compound & symmetry & system & method & remark & result \\
\hline
intermetallic ZnPd₂Cu & Fm3̄m, cubic & - & HISS+SOC & - & density of states within about 0.2 eV of the Fermi energy 0.117 states/eV per atom \\
Ge5Si2C & Cmm2 & at 16 GPa & sX-LDA & - & density of states within about 0.2 eV of the Fermi energy 0.036 states/eV per atom \\
AuSnBi & P3m1 & - & r2SCAN meta-GGA & - & density of states within about 0.2 eV of the Fermi energy 0.453 states/eV per atom; average electron speed at the Fermi level 10.88 10⁵ m/s \\
intermetallic RuAgCu₂ & Pmm2, orthorhombic & - & HSE06 hybrid DFT & - & density of states within about 0.2 eV of the Fermi energy 0.293 states/eV per atom; average electron speed at the Fermi level 6.933 10⁵ m/s \\
rhombohedral elemental bismuth & R3̄m, rhombohedral & +3% uniaxial strain along [1-100], other dimensions held & r2SCAN+rVV10 & - & density of states within about 0.2 eV of the Fermi energy 0.074 states/eV per atom; strain-induced change in total energy 6.892 meV/atom; uniaxial stress (+ tensile, − compressive) 2.100 GPa \\
lutetium tin carbide (Lu₃SnC) & Pm3̄m, cubic & on the lattice of Sc3SnC & LAK & - & density of states within about 0.2 eV of the Fermi energy 0.334 states/eV per atom \\
Sc2HfIr2 & P-3m1 & - & DFT (PBEsol) & - & density of states within about 0.2 eV of the Fermi energy 0.588 states/eV per atom; VRH shear modulus G 57.17 GPa; Hill Young's modulus EH 151.6 GPa; second-order elastic constant C11 227.5 GPa; second-order elastic constant C12 111.3 GPa; second-order elastic constant C13 113.0 GPa \\
intermetallic BaSc₂Mg & Fm3̄m, cubic & - & rev-vdW-DF2 & - & density of states within about 0.2 eV of the Fermi energy 2.193 states/eV per atom; average electron speed at the Fermi level 1.546 10⁵ m/s \\
ordered Zr₀.₂₅Ti₀.₇₅Si & Pm, monoclinic & - & r2SCAN meta-GGA & - & density of states within about 0.2 eV of the Fermi energy 0.279 states/eV per atom \\
PdAu3 & I4/mmm & - & DFT (PBEsol) & - & density of states within about 0.2 eV of the Fermi energy 0.328 states/eV per atom; average electron speed at the Fermi level 9.175 10⁵ m/s; Drude plasma energy ħω_p averaged over directions 7.192 eV; ħω_p,ab 7.170 eV; free-carrier plasma energy in the c direction 7.236 eV; (ρλ)_avg over directions 9.741 10⁻¹⁶ Ω m² \\
intermetallic VMnGa & I4mm, tetragonal & on the lattice of VMnAl & LAK & - & density of states within about 0.2 eV of the Fermi energy 0.888 states/eV per atom; average electron speed at the Fermi level 2.633 10⁵ m/s \\
intermetallic TaZnGaMg & I4̄m2, tetragonal & - & rMS-RPBEl & - & density of states within about 0.2 eV of the Fermi energy 0.768 states/eV per atom; average electron speed at the Fermi level 3.339 10⁵ m/s \\
ZrTiCu & P4/mmm & - & HSE06 hybrid DFT & - & density of states within about 0.2 eV of the Fermi energy 0.386 states/eV per atom; VRH shear modulus G 56.71 GPa; Hill Young's modulus EH 146.7 GPa; second-order elastic constant C11 200.2 GPa; second-order elastic constant C12 59.84 GPa; second-order elastic constant C13 95.87 GPa \\
tantalum titanium carbide (Ta₂Ti₂C₃) & R3m, rhombohedral & - & r2SCAN+rVV10 & - & density of states within about 0.2 eV of the Fermi energy 0.411 states/eV per atom \\
titanium tantalum carbide (TiTa₂C₃) & Immm, orthorhombic & on the lattice of HfTa2C3 & WC & - & density of states within about 0.2 eV of the Fermi energy 0.325 states/eV per atom \\
HfMoGa & Imma & - & r2SCAN+SOC & - & density of states within about 0.2 eV of the Fermi energy 0.640 states/eV per atom \\
C40 VSi2 & P6222 & +2% biaxial strain in the (11-20) plane, other dimensions held & WC & - & density of states within about 0.2 eV of the Fermi energy 0.610 states/eV per atom \\
intermetallic MoRh & P4/mmm, tetragonal & - & vdW-DF2 & - & density of states within about 0.2 eV of the Fermi energy 0.634 states/eV per atom; average electron speed at the Fermi level 6.289 10⁵ m/s \\
cobalt monoboride (CoB) & Pnma, orthorhombic & - & DFT (PBEsol) & - & density of states within about 0.2 eV of the Fermi energy 0.194 states/eV per atom \\
intermetallic Au₈Sn & I4/mmm, tetragonal & - & HSE03 & doubtful & density of states within about 0.2 eV of the Fermi energy 0.234 states/eV per atom \\
CuHf2As3 & P-4m2 & - & r2SCAN meta-GGA & - & density of states within about 0.2 eV of the Fermi energy 0.335 states/eV per atom \\
molybdenum monocarbide (MoC) & Cmcm, orthorhombic & - & DFT-LDA & - & density of states within about 0.2 eV of the Fermi energy 0.508 states/eV per atom; average electron speed at the Fermi level 5.788 10⁵ m/s \\
intermetallic Fe₃Al₂Sn & P3̄m1, trigonal & - & HSE06 hybrid DFT & - & density of states within about 0.2 eV of the Fermi energy 0.257 states/eV per atom; near-EF spin polarization -39.95 %; highest spin magnetic moment among all atomic sites 2.714 Bohr magnetons \\
L10 VIr & P4/mmm & -0.5% biaxial strain in the (100) plane & DFT (PBEsol) & - & density of states within about 0.2 eV of the Fermi energy 1.065 states/eV per atom; average electron speed at the Fermi level 4.537 10⁵ m/s; strain-induced change in total energy 1.214 meV/atom; average in-plane normal stress (+ tensile, − compressive) -3.062 GPa \\
intermetallic Nb₅Cr & Cmmm, orthorhombic & at 20 GPa & r2SCAN meta-GGA & - & density of states within about 0.2 eV of the Fermi energy 1.102 states/eV per atom \\
tantalum selenide (Ta₂Se) & P4/nmm, tetragonal & - & HSE06 hybrid DFT & - & density of states within about 0.2 eV of the Fermi energy 0.596 states/eV per atom \\
ordered Sn₀.₅Ge₀.₂₅Si₀.₂₅ & Pmm2, orthorhombic & +1.5% biaxial strain in the (001) plane & DFT-LDA & - & density of states within about 0.2 eV of the Fermi energy 0.044 states/eV per atom; strain-induced change in total energy 3.792 meV/atom; average in-plane normal stress (+ tensile, − compressive) 1.483 GPa \\
intermetallic Ta₂V & I4/mmm, tetragonal & on the lattice of Ta2Nb & DFT-LDA & - & density of states within about 0.2 eV of the Fermi energy 1.635 states/eV per atom; average electron speed at the Fermi level 3.791 10⁵ m/s \\
intermetallic Ta₄Au & I4/m, tetragonal & - & vdW-DF2 & - & density of states within about 0.2 eV of the Fermi energy 0.846 states/eV per atom \\
Nb3TiC4 & Cmmm & - & vdW-DF3-opt1 & - & density of states within about 0.2 eV of the Fermi energy 0.357 states/eV per atom \\
intermetallic BaAu & P6₃/mmc, hexagonal & on the lattice of BaIr & LAK & - & density of states within about 0.2 eV of the Fermi energy 0.734 states/eV per atom; average electron speed at the Fermi level 4.127 10⁵ m/s \\
intermetallic Pd₄Ag & R3̄m, rhombohedral & - & HSE06 hybrid DFT & - & density of states within about 0.2 eV of the Fermi energy 0.980 states/eV per atom \\